Task: estimate the AM05 result for In<sub>5</sub>AlAs<sub>3</sub>Sb<sub>3</sub> (Amm2) (remark: doubtful: it includes the strain energy of another functional's geometry).
Answer: formation energy 0.01 eV per atom

Task: estimate the WC result for MgCu<sub>2</sub>TiTe<sub>4</sub> (I-42m).
Answer: hole mass (harmonic mean over directions) 0.649 m_e, elastic constant C11 66.63 GPa, elastic constant C12 52.90 GPa, elastic constant C13 48.52 GPa and elastic constant C33 64.62 GPa

Q: What does hybrid DFT (HSE06) give for Pb5CdSn2S8 (Cm)?
A: The calculated band gap is 1.03 eV.

Q: What does HSEsol give for Ca<sub>2</sub>Ga<sub>2</sub>O<sub>5</sub> (Ima2)?
A: The calculated band gap is 3.85 eV.